Calculated properties

RPBE//r²SCAN+rVV10 gives the etch step HBr(g) → Br (on 3 Ru) + H (on 3 Ru) (HBr breaking its H-Br bond) on bare Ru(0001) (1.01 nm² cell) (remark: not checked against measurements) a ΔE_rxn (separated reactants → product) of -1.85 eV.

ωB97X-D3(BJ) gives gaseous GeF(OH)2⁻ (singlet, anion of: fluorodihydroxogermanium) a Hirshfeld charge of the germanium atom of 0.06 e, a Hirshfeld charge of the fluorine atom of -0.38 e, a Hirshfeld charge of the least positive hydroxo (OH) ligand of -0.35 e and a most positive Hirshfeld fragment charge of a hydroxo (OH) ligand of -0.34 e.

HSE predicts that Ge incorporated on the Si sublattice (Ge_Si) in sinoite (disilicon dinitride oxide) (charge -1, spin 1/2, about C1 symmetry, nucleus: Si with 1 O at 1.61 Å and 3 N at 1.73 to 1.75 Å, 2.99 Å from the atom with the most spin) (remark: this charge is never the stable one; the isotropic part lacks core polarization) has a ²⁹Si isotropic hf coupling (Axx + Ayy + Azz)/3 of 11.2 MHz and a ²⁹Si dipolar hyperfine coupling T (A∥ = a_iso + 2T) of -0.98 MHz.

r²SCAN+rVV10 gives brookite-phase TiO2 with 2 yttrium substituted for titanium and 1 oxygen vacancy for every 8 formula units (space group P-1, lowest-energy configuration sampled, fully relaxed at zero pressure) (remark: not checked against measurements; the brookite cell is partly reconstructed; the brookite cell's phonons weren't tested) a smallest of the lattice parameters a, b and c of 5.046 Å, a median of the lattice constants a, b and c of 5.238 Å, a largest lattice constant of 10.242 Å, a unit-cell volume per formula unit (V/Z) of 33.48 Å³ and a largest atomic shift from an ideal position of 1.13 Å.

B2GP-PLYP-D3(BJ)//ωB97X-D3(BJ) predicts that the gas-phase dissociation Zr(OtBu)4 → Zr(OtBu)3 + OtBu (remark: not checked against measurements) has a dissociation energy at 0 K of 5.16 eV.

r²SCAN+rVV10 gives the removal of one surface atom as Al(g) on Al(100) + 9.4 H/nm² (adsorbed on the bare surface) (surface unit cell of 1.27 nm²) (remark: not checked against measurements; an upper bound) an energy of removal at the most favourable site found, using surface ligands where any are needed of 4.50 eV.

ωB97M-V/SMD//B3LYP-D4 with no outer waters predicts that aqueous [Co(NH3)3(H2O)3]³⁺ (octahedral, singlet) (remark: a species may have a lower form) has a HOMO energy of -12.778 eV, a LUMO energy (may be a diffuse state) of -0.597 eV, a continuum solvation energy of -1941.8 kJ/mol and a dipole moment about the center of mass of 1.31 D.

r²SCAN on HSE06 geometries gives the Fe-Zn pair (Fe_i–Zn_Si) in diamond cubic silicon [Fd-3m, #227] (charge 0, spin 2, about Cs symmetry, nucleus: Si with 3 Si at 2.35 to 2.39 Å, 1 Zn at 2.47 Å and 1 Fe at 2.56 Å, 2.56 Å from the atom with the most spin, mean of 2 alike) (remark: the isotropic part lacks core polarization) a ²⁹Si isotropic hf coupling (Axx + Ayy + Azz)/3 of -16.8 MHz and a ²⁹Si dipolar hyperfine coupling T (A∥ = a_iso + 2T) of -4.45 MHz.

r²SCAN gives Gd-substituted wurtzite GaN (8.33% cation-site substitution) ((0001) film, +2% biaxial strain, one Ga44Gd4N48 SQS, lowest-barrier unconstrained switching path found, 48 f.u.) (remark: not checked against measurements) a polarization switching barrier of 86.3 meV per formula unit.

r²SCAN+rVV10 predicts that one triplet O2 molecule in amorphous Si4O5N2 (at one cell's bottleneck, in a ring of 8 Si, 3 N and 5 O atoms, centred 1.96 Å from the nearest atom of the undisturbed glass, closest contact O to O 2.42 Å) (remark: a learned potential made the glass; the search can miss sites where the gas takes an electron or reacts) has a length of the diffusive jump over the energy barrier of 6.9 Å, a largest shift in position of a glass atom from before to after the hop of 0.1 Å, a hopping barrier for that one jump from its shallower minimum, using coarser settings of 0.96 eV and a hopping barrier for that one jump from its deeper minimum, using coarser settings of 0.98 eV.

harmonic transition-state theory on optB88-vdW//rev-vdW-DF2 predicts that the reaction CH2C(CH2)OH* → CH2C(CH2)O* + H* on Ir(111) (remark: the same calculation in rev-vdW-DF2 missed its lab check on barriers) has a log₁₀ of the forward rate constant kf (s⁻¹) at 200 °C of 9.0, a log₁₀ of the forward rate constant kf (s⁻¹) at 300 °C of 9.6, a log₁₀ of the forward rate constant kf (s⁻¹) at 400 °C of 10.0 and a log10 of the reverse rate coefficient in s⁻¹ per surface site at 300 °C, for unit coverages of the reacting species of 5.7.

transition-state theory on HSE06-D3(BJ)//r²SCAN+rVV10 with a CCSD(T) cluster correction gives the etch step (*O)GeF3 + HCl(g) → *OH + GeClF3(g) (HCl breaking the last Ge-O back bond; once the site has reacted with 2 HF; Ge in place of the reacting Si atom; the site also has a dative bond to *OH) on α-cristobalite SiO2(101) with 4.9 single silanols per nm² (1.63 nm² cell) (remark: r2SCAN+rVV10 missed its lab check on barriers) a log10(r/s⁻¹) for barrier crossing per vacant site from the gas at 1 Torr and 25 °C of -12.5, a log10(r/s⁻¹) for barrier crossing per vacant site from the gas at 1 Torr and 250 °C of -6.1, a log10(r/s⁻¹) for barrier crossing per vacant site from the gas at 1 Torr and 600 °C of -2.5, a log10 of the rate constant in s⁻¹ for reaction from the adsorbed state at 25 °C of -8.9, a log10 of the rate constant in s⁻¹ for reaction from the adsorbed state at 250 °C of 0.1 and a log10 of the rate constant in s⁻¹ for reaction from the adsorbed state at 600 °C of 4.9.